Calculated properties

With r2SCAN+rVV10+SOC, we obtain for HfCoSi (space group #62) a mean density of states in a window of roughly ±0.4 eV centred on E_F of 0.640 states/eV per atom.

With AM05, we obtain for the Al_Zn defect in VNi2Zn (space group #123) (1 in 8) a mean density of states in a window of roughly ±0.4 eV centred on E_F of 0.731 states/eV per atom.

Calculations on Ta2Ti6Si5Ge3 (space group #6) with vdW-DF-cx yield a mean density of states in a window of roughly ±0.4 eV centred on E_F of 0.612 states/eV per atom.

With DFT-r2SCAN, we obtain for VMo3Ge8 (space group #71) a mean density of states in a window of roughly ±0.4 eV centred on E_F of 0.311 states/eV per atom and a formation energy referenced to the I4/mmm phases of MoGe2 and VGe2 of 0.299 meV/atom.

Calculations on the O_S defect (next to 2 Mo and 1 W) in W2TiMoS8 (space group #25) (1 in 32) with DFT-r2SCAN yield a mean density of states in a window of roughly ±0.4 eV centred on E_F of 0.248 states/eV per atom.

With DFT-HSE06, we obtain for Ba2Pd4AuSn3 (space group #115) a mean density of states in a window of roughly ±0.4 eV centred on E_F of 0.442 states/eV per atom.

Calculations on Sn substituting for Co in fluorite-type CoSi2 (space group Fm-3m) (1 in 8) with DFT (LDA) yield a mean density of states in a window of roughly ±0.4 eV centred on E_F of 0.231 states/eV per atom.

With DFT-PBEsol, we obtain for Pt substituting for Ni in NbIrNiZn (space group I-4m2) (1 in 8) (remark: doubtful: the average over energy may be far from the value at the Fermi level itself, and can even change the other way) a mean density of states in a window of roughly ±0.4 eV centred on E_F of 0.573 states/eV per atom.